Compound & Space group & System & Functional & Remark & Nuclear quadrupole coupling constant (NQCC) of gallium-69 [MHz] & Spin density integrated over the atom's Voronoi cell [electrons] \\
\hline
monoclinic Ga2O3 & - & Ga-site Sb, charge +1, spin 1/2, on the Ga site with 6 O at a mean 2.00 Å, about Cs symmetry, nucleus: Ga with 4 O at 1.82 to 1.85 Å, 3.42 Å from the atom with the most spin, mean of 2 alike & PBEsol on HSE06 geometries & this charge is never the stable one & -23.9 & 0.009 \\
wurtzite GaN & P63mc & Ca on Ga's site next to Ca on Ga's site, charge -1, spin 1/2, about Cs symmetry, nucleus: Ga with 4 N at 1.94 to 1.95 Å, 4.49 Å from the atom with the most spin, mean of 2 alike & DD-PBE0 on HSE06 geometries & - & -3.08 & 0.000 \\